DFT results

ZrNbSb (zirconium niobium antimonide) (I4/mmm, no. 139) by OFR2 → formation energy per atom -0.59 eV per atom
Nb2CoIr3 intermetallic (R-3m, no. 166) by MS-PBEl (remark: doubtful) → V/N 14.9 Å3/atom
In2SnSe4 (indium tin selenide) (C2/m, no. 12) by PET-OMAD-S (machine-learned potential) → formation energy per atom -0.47 eV per atom
NaCaAlH6 (sodium calcium aluminum hydride) (F-43m, no. 216) by EV93 → electron effective mass m* 0.61 m_0
MgAuZn2 intermetallic (I4/mmm, no. 139), on the lattice of MgPdZn2 by r2SCAN → lowest zone-center optical phonon frequency (negative if imaginary) 109.8 cm^-1
Rb3NbSeTe3 (R3m, no. 160), +1.2% biaxial strain in the (0001) plane by r2SCAN → V/N 42.8 Å3/atom
Ti6CSb (R-3) by MACE-MPA-0 (machine-learned potential) → formation energy per atom -0.41 eV per atom
BeCd3SeTe3 (P3m1, no. 156) by PBEsol → lowest zone-center optical phonon frequency (negative if imaginary) 23.51 cm^-1
TiAl (Fd-3m) by r2SCAN+D3(BJ)-ATM → average DOS within approximately ±0.2 eV of the Fermi level 0.895 states/eV per atom, avg. Fermi velocity vF 3.272 10⁵ m/s, spin polarization around the Fermi energy -25.58 %, highest spin magnetic moment among all atomic sites 1.221 μB
Si2C3 (C2/m, no. 12) by HSE06 → lattice constant a 15.57 angstrom, b 2.998 angstrom, cell length c 4.377 angstrom, ρ_calc 3.122 g/cm³, mean NN distance 1.722 angstrom, conventional unit-cell parameter β 106.2 °
TiAg3 intermetallic (P6_3/mmc, no. 194), +2% biaxial strain in the (0001) plane, other dimensions held by PBEsol → average DOS within approximately ±0.2 eV of the Fermi level 1.040 states/eV per atom, spin polarization around the Fermi energy 25.08 %, highest spin magnetic moment among all atomic sites 0.762 μB, E_strained − E_unstrained 10.46 meV per atom, mean in-plane normal stress in the tension-positive convention 4.800 GPa
ordered GaP0.8Sb0.2 (Cm, no. 8) by MACE-MPA-0 (machine-learned potential) → GH 38.49 GPa, Hill-averaged Young's modulus 97.86 GPa, isotropic Poisson ratio (VRH) 0.271, empirical Vickers hardness estimate 5.811 GPa, longitudinal acoustic velocity (polycrystalline average) 5.278 km/s, transverse acoustic velocity vT in polycrystalline form 2.956 km/s